formula; space group; theory; result
orthorhombic Zn6ScCa5; Cmmm, No. 65; r²SCAN; "Ca-3d N(E_F) per eV per Ca atom 0.58; Sc-3d N(E_F) per eV per Sc atom 1.09; Zn-3d N(E_F) per eV per Zn atom 0.006"
monoclinic RuNi2Li3O6; C2/m, No. 12; r²SCAN+U shifted to the HSE06 gap; "RI (λ = 589 nm, ⊥ ab plane) 2.42; n_b(589 nm) 3.25; refractive index at 589 nm for light polarized along a 3.41"